DFT results

1. InZr2Te4 (space group P2/m, #10): DFT-r2SCAN ξ_clean 726 nm, λ_L (clean limit, r2SCAN) 92 nm, λ⟨ω²⟩ (r2SCAN) 60 meV², logarithmic average phonon frequency ω_log in r2SCAN 8.2 meV
2. Zr8Re (space group R-3, #148), spin-orbit: if heavy: Eliashberg theory (on r2SCAN's linear response, with PBEsol's spin-orbit correction) ξ_clean 10 nm, spread of the SC gap Δ(k) over the FS (r2SCAN, incl. any SOC correction) 22 %, electron–phonon coupling constant times mean square phonon energy (r2SCAN, including any spin–orbit correction) 220 meV²
3. HfTa2N (space group P4/nmm, #129): Eliashberg theory (on r2SCAN's linear response, with PBEsol's spin-orbit correction) ξ_clean 167 nm, electron–phonon coupling constant times mean square phonon energy (r2SCAN, including any spin–orbit correction) 271 meV², r2SCAN logarithmically averaged phonon energy ħω_log, with the spin-orbit coupling correction if any 14.2 meV